Crystal, Symmetry, Case, Method, Conduction band minimum below the vacuum level [eV]
Ba5SrO6, C2/m, "(10-1) surface, ending in Ba5SrO6 over Ba5SrO6, from the bulk band edges", r2SCAN, 0.89
Mg2CdSe3, Cc, "(101) surface, ending in Mg2CdSe3 over Mg2CdSe3, from the bulk band edges", r2SCAN+rVV10, 3.95
C2H6KN4O4P, Fdd2, "(010) surface plane, outermost layer H (out of NH), subsurface NH (out of NH2), CO, O, H (out of NH2), NH, KP, N (out of NH) and NH2, from the bulk band edges", HSE06, -0.28
CaAl2O4, P21/c, "(001) surface plane, outermost layer O, subsurface 2 O, from the bulk band edges", r2SCAN, 1.88